Calculated properties

Formula  Symmetry  System  Functional  Remark  Result
Al6 S2 Se1 Te3  -  ultrathin sheet  GGA-PBEsol  doubtful  ionization potential (IP) 4.95 eV
A15 Ti3Au  -  point defect H_i (q = 0), 32-atom supercell, Au-rich conditions  GGA-PBEsol  -  E_f -0.74 eV
Ge2 Nb1 Si2 Ti3  Pmmm  -  WC  doubtful: it includes the strain energy of another functional's geometry  E_form -0.50 eV per atom
Al4P3As  Amm2  neutral P vacancy (site 2 of 2), under -1.2% of biaxial strain in the (001) plane, 32-atom cell  SCAN  -  total spin magnetic moment of the cell 1 μ_B; largest local magnetic moment (spin contribution) 0.070 μ_B